Simulation summary

Calculations on an ordered monolayer of the phosphonic acid C6H6F9O3P (R-PO(OH)2 → RPO3H* + H*, R = 1H,1H,2H,2H-perfluorohexyl, H* on a surface anion) on unmodified GaN (10-10) surface (grafting density 2.43 molecules/nm², 2 per simulation cell) with rev-vdW-DF2 (remark: protons moved, so the layer isn't quite the equation's product) yield a tail gauche bond count of 0 per cell, an average number of bonds anchoring the adsorbate to the surface of 2 per molecule and an average length of the bonds between the molecule's oxygen and surface gallium of 1.85 Å.

With rev-vdW-DF2, we obtain for an ordered monolayer of the phosphonic acid C18H39O3P (R-PO(OH)2 → RPO3H* + ½ H2, R = octadecyl) on bare Nb(110) (4.34 molecules per nm², 1 per cell) a tail gauche bond count of 0 per cell, an average number of bonds anchoring the adsorbate to the surface of 4 per molecule and an average length of the bonds between the molecule's oxygen and surface niobium of 2.32 Å.

With rev-vdW-DF2, we obtain for an ordered monolayer of the alkyne C14H26 (R-C≡CH → RCC* + ½ H2, R = dodecyl) on clean Al(111) (grafting density 4.15 molecules/nm², 2 per simulation cell) a tail gauche bond count of 0 per cell, an average number of bonds anchoring the adsorbate to the surface of 2 per molecule and an average length of the bonds between the molecule's carbon and surface aluminum of 2.17 Å.

Calculations on an ordered monolayer of the carboxylic acid C13H26O2 (R-COOH → RCOO* + ½ H2, R = dodecyl) on unmodified ZrN (100) surface (grafting density 3.18 molecules/nm², 1 per simulation cell) with rev-vdW-DF2 yield a tail gauche bond count of 0 per cell, an average number of bonds anchoring the adsorbate to the surface of 2 per molecule and an average length of the bonds between the molecule's oxygen and surface zirconium of 2.21 Å.

Calculations on an ordered monolayer of the carboxylic acid C7H5F9O2 (R-COOH → RCOO* + H*, R = 1H,1H,2H,2H-perfluorohexyl, H* on a surface anion) on bare anatase TiO2(101) (2.07 molecules per nm², 2 per cell) with rev-vdW-DF2 yield a tail gauche bond count of 0 per cell, an average number of bonds anchoring the adsorbate to the surface of 2 per molecule and an average length of the bonds between the molecule's oxygen and surface titanium of 2.07 Å.

With rev-vdW-DF2, we obtain for an ordered monolayer of the aminosilane C16H37NSi (O-H* + R-SiMe2(NMe2) → O-SiMe2R* + HNMe2, R = dodecyl) on Si(111), with one OH on each top Si atom (2.23 molecules per nm², 2 per cell) a tail gauche bond count of 0 per cell, an average number of bonds anchoring the adsorbate to the surface of 1 per molecule and an average length of the bonds between the molecule's silicon and surface oxygen of 1.67 Å.

With rev-vdW-DF2, we obtain for an ordered monolayer of the carboxylic acid C12H25NO2 (R-COOH → RCOO* + ½ H2, R = 11-aminoundecyl) on unmodified NiAl (110) surface (grafting density 4.33 molecules/nm², 1 per simulation cell) a tail gauche bond count of 0 per cell, an average number of bonds anchoring the adsorbate to the surface of 2 per molecule and an average length of the bonds between the molecule's oxygen and surface aluminum of 1.90 Å.

With rev-vdW-DF2, we obtain for an ordered monolayer of the phosphonic acid C10H6F17O3P (R-PO(OH)2 → RPO3H* + ½ H2, R = 1H,1H,2H,2H-perfluorodecyl) on bare Re(0001) (2.54 molecules per nm², 1 per cell) a tail gauche bond count of 0 per cell, an average number of bonds anchoring the adsorbate to the surface of 3 per molecule and an average length of the bonds between the molecule's oxygen and surface rhenium of 2.35 Å.

Calculations on an ordered monolayer of the carboxylic acid C11H5F17O2 (R-COOH → RCOO* + ½ H2, R = 1H,1H,2H,2H-perfluorodecyl) on unpassivated θ-TaN(0001), Ta-terminated (grafting density 3.36 molecules/nm², 1 per simulation cell) with rev-vdW-DF2 (remark: a carboxylate has bent over, and binds through its carbon too) yield a tail gauche bond count of 0 per cell, an average number of bonds anchoring the adsorbate to the surface of 9 per molecule, an average length of the bonds between the molecule's oxygen and surface tantalum of 2.25 Å and an average length of the bonds between the molecule's carbon and surface tantalum of 2.46 Å.

With rev-vdW-DF2, we obtain for an ordered monolayer of the thiol C18H38S (R-SH → RS* + ½ H2, R = octadecyl) on bare Ta(110) (3.72 molecules per nm², 2 per cell) a tail gauche bond count of 0 per cell, an average number of bonds anchoring the adsorbate to the surface of 4 per molecule and an average length of the bonds between the molecule's sulfur and surface tantalum of 2.59 Å.

With rev-vdW-DF2, we obtain for an ordered monolayer of the carboxylic acid C12H25NO2 (R-COOH → RCOO* + H*, R = 11-aminoundecyl, H* on a surface anion) on unmodified WO3(001) in the monoclinic phase (grafting density 3.69 molecules/nm², 2 per simulation cell) (remark: protons moved, so the layer isn't quite the equation's product) a tail gauche bond count of 0 per cell, an average number of bonds anchoring the adsorbate to the surface of 1 per molecule and an average length of the bonds between the molecule's oxygen and surface tungsten of 2.24 Å.

Calculations on an ordered monolayer of the carboxylic acid C12H24O3 (R-COOH → RCOO* + ½ H2, R = 11-hydroxyundecyl) on unmodified RuAl (110) surface (grafting density 5.32 molecules/nm², 2 per simulation cell) with rev-vdW-DF2 (remark: r2SCAN+rVV10's magnetism here may be an artefact) yield a tail gauche bond count of 0 per cell, an average number of bonds anchoring the adsorbate to the surface of 2 per molecule, an average length of the bonds between the molecule's oxygen and surface aluminum of 1.90 Å and an average length of the bonds between the molecule's oxygen and surface ruthenium of 2.15 Å.

Calculations on an ordered monolayer of the carboxylic acid C9H18O2 (R-COOH → RCOO* + H*, R = octyl, H* on a surface anion) on clean rutile GeO2 (110) surface (grafting density 4.2 molecules/nm², 3 per simulation cell) with rev-vdW-DF2 (remark: sensitive to the slab's thickness; protons moved, so the layer isn't quite the equation's product) yield a tail gauche bond count of 0 per cell, an average number of bonds anchoring the adsorbate to the surface of 1.33 per molecule and an average length of the bonds between the molecule's oxygen and surface germanium of 2.01 Å.

With rev-vdW-DF2, we obtain for an ordered monolayer of the thiol C18H38S (R-SH → RS* + ½ H2, R = octadecyl) on bare CoSi2(111), ending in a Si-Co-Si trilayer (grafting density 3.28 molecules/nm², 2 per simulation cell) a tail gauche bond count of 0 per cell, an average number of bonds anchoring the adsorbate to the surface of 2 per molecule, an average length of the bonds between the molecule's sulfur and surface silicon of 2.24 Å and an average length of the bonds between the molecule's sulfur and surface cobalt of 2.30 Å.

With rev-vdW-DF2, we obtain for an ordered monolayer of the amine C12H27N (R-NH2 → RNH2*, R = dodecyl) on clean wurtzite ZnO(10-10) slab (grafting density 3.98 molecules/nm², 2 per simulation cell) a tail gauche bond count of 0 per cell, an average number of bonds anchoring the adsorbate to the surface of 1 per molecule and an average length of the bonds between the molecule's nitrogen and surface zinc of 2.08 Å.

With rev-vdW-DF2, we obtain for an ordered monolayer of the phosphonic acid C11H23O3P (R-PO(OH)2 → RPO3H* + ½ H2, R = undec-10-enyl) on clean Ni(111) (grafting density 3.21 molecules/nm², 1 per simulation cell) a tail gauche bond count of 0 per cell, an average number of bonds anchoring the adsorbate to the surface of 2 per molecule and an average length of the bonds between the molecule's oxygen and surface nickel of 1.96 Å.